DFT results

C13H14BrNO3S (P-1, No. 2) by r2SCAN+rVV10 → energy above the hull (EAH) 202 meV atom⁻¹, cohesive energy 4.81 eV atom⁻¹, volumetric mass density 1.76 g cm⁻³